| compound | symmetry | case | functional | remark | log10 of the diffusivity in m²/s (100 °C) | log10 of the diffusivity in m²/s (400 °C) | log10 of the diffusivity in m²/s (800 °C) | activation energy of diffusion (Arrhenius slope at 400 °C) [eV] | log10 of the diffusion prefactor D0 in m²/s (400 °C) |
|---|---|---|---|---|---|---|---|---|---|
| Ni2Si | Pnma | Ar migration by the interstitial mechanism, at rest Ar takes a site of Si and pushes that atom out, in the fastest direction, along [010] | PBEsol + harmonic transition-state theory on rescaled r2SCAN geometries and vibrations | not checked against measurements; the whole cell distorts with the interstitial, so it may depend much on the cell's size; the small cell strains the interstitial, raising its energy; the small cell strains the saddle, raising its energy; one hop wasn't confirmed by a DFT saddle, so a barrier may be higher; a lower path may have been missed; most of the impurity would be trapped at vacancies, so a measured diffusivity would be lower; reaching this path from the most stable site may cost more | -16.5 | -12.3 | -10.4 | 0.68 | -7.2 |